Computed values

We ran r2SCAN meta-GGA on an O atom (bonded to 1 In, 1 Ga and 2 Zn at 1.86 to 2.15 Å) in amorphous InGaZnO4 quenched at 3 K/ps (no defects, quench #3) (remark: such values missed their lab check; a learned potential made the glass) and found that its quadrupole coupling C_Q of ¹⁷O is 2.83 MHz and its field-gradient asymmetry η is 0.89.